Calculated properties

Task: estimate the harmonic transition-state theory on rev-vdW-DF2 result for the reaction BH3* → BH2* + H* on Ru(0001) precovered with 6.9 Cl per nm² (1.02 nm² cell) (remark: this method missed its lab check on clean surfaces' barriers; the saddle has no imaginary mode on a rigid slab; any barrier to entering the layer is left out; the saddle is mainly another motion than the bond's breaking).
Answer: base-10 logarithm of the reaction probability per incident gas molecule at 300 °C, if not blocked by the layer 0.0

Task: estimate the harmonic transition-state theory on rev-vdW-DF2 result for the reaction Rh(C2H4)2(Cp)* → Rh(C2H4)2* + (Cp)* on Rh(111) precovered with 3.8 NH per nm² (1.57 nm² cell) (remark: this method missed its lab check on clean surfaces' barriers; any barrier to entering the layer is left out; only an estimate, as no saddle converged; may be too fast, as any rise to the separated fragments isn't counted).
Answer: base-10 logarithm of the reaction probability per incident gas molecule at 300 °C, if not blocked by the layer -4.9

Task: estimate the harmonic transition-state theory on r2SCAN+rVV10//rev-vdW-DF2 result for the Ir(hfac)(CO)₂* → Ir(CF₃C(O)CC(CF₃)O)(CO)₂* + H* step on an iridium(111) surface precovered with 23.0 boron atoms per nm² (1.61 nm² cell, hfac: hexafluoroacetylacetonate) (remark: the same calculation in rev-vdW-DF2 missed its lab check on clean surfaces' barriers; the layer has a lower arrangement that the search missed; the surface itself rearranges; the layer rearranges into a higher form than its reference, and a lower one may exist; the search may have missed a lower arrangement of the layer; may be too fast, as any rise to the separated fragments isn't counted).
Answer: log10 of the reactive sticking probability at 300 °C 0.0